First-principles data

At the DFT-PBEsol level, Li_{Cd}^{0} in lithium cadmium borate (LiCdBO3) (space group P-6, hexagonal) (cell size N_atoms = 36) (remark: doubtful) shows a net spin moment of the cell of 0.334 μB and a largest spin moment on one atom of 0.044 μB. At the DFT-PBEsol level, W_{Sn} in stannite silver zinc tin sulfide (1/4 substitution) (remark: doubtful: the moment doesn't fit the electron count, so bands are partly filled on this k-mesh) shows a net spin moment of the cell of 1.242 μB and a largest spin moment on one atom of 0.597 μB. At the GAM level, a neutral Cd vacancy (site 2 of 4) in MgCd4Hg3S8 (space group P3m1) (48-atom cell) (remark: doubtful: the moment doesn't fit the electron count, so bands are partly filled on this k-mesh) shows a net spin moment of the cell of 1.557 μB and a largest spin moment on one atom of 0.209 μB. According to DFT (r2SCAN), Te_{I} (5-fold site) in potassium hexaiodoplatinate (K2PtI6) (space group P4/mnc, tetragonal) (1/24 substitution) has a net spin moment of the cell of 1 μB and a largest spin moment on one atom of 0.426 μB. According to WC, In_{Co} in CsCl-type cobalt monosilicide (space group Pm-3m, cubic) (12.5% In-doped) (remark: doubtful) has a net spin moment of the cell of 0.000 μB. At the DFT (LDA) level, S substituting for I (next to 3 Mg) in Mg2VI6 (space group P-1) (1 in 24) shows a net spin moment of the cell of 11 μB and a largest spin moment on one atom of 2.645 μB. At the DFT-PBEsol level, a neutral U-on-Na antisite in Na2UF6 (space group P321) (27-atom cell) shows a net spin moment of the cell of 11 μB and a largest spin moment on one atom of 2.278 μB. According to DFT (LDA), V_{Cl}^{0} (site 4 of 6) in molybdenum nitride trichloride (MoNCl3) (space group P-1, triclinic) (cell size N_atoms = 40) has a net spin moment of the cell of 0.999 μB and a largest spin moment on one atom of 0.500 μB. According to DFT (LDA), V_{Cs}^{0} in CsRhSe2 (space group P-3m1, trigonal) (cell size N_atoms = 36) (remark: doubtful) has a net spin moment of the cell of 0.000 μB and a largest spin moment on one atom of 0.000 μB. According to DFT-PBEsol, S_{Br} (site 1 of 2) in CsYIn2Br6 (space group R3, rhombohedral) (1/18 substitution) has a net spin moment of the cell of 1 μB and a largest spin moment on one atom of 0.214 μB. According to DFT (r2SCAN), F_{O} (site 3 of 6) in α-CuI2O6 (1/24 substitution) has a net spin moment of the cell of 3 μB and a largest spin moment on one atom of 0.619 μB. According to r²SCAN+rVV10, P_{O} in cesium peroxide (CsO) (space group Cmce, orthorhombic) (1/16 substitution) has a net spin moment of the cell of 1 μB and a largest spin moment on one atom of 0.168 μB.